DFT results

Calculations on a 5-atom Co cluster on bare IrO2(110) (lowest flat-lying form) with r²SCAN+rVV10 (remark: may include a change of the surface itself; the thin slab distorts) yield a minimum Co–Co distance within the cluster of 2.31 Å, a closest contact with a surface O atom of 1.88 Å, a cluster net charge from Bader analysis of 2.91 e, a cluster net spin magnetic moment from Hirshfeld analysis of 11.3 μB and an adhesion energy of the cluster to the support, without cluster relaxation energy (positive = attractive) of 13.29 eV.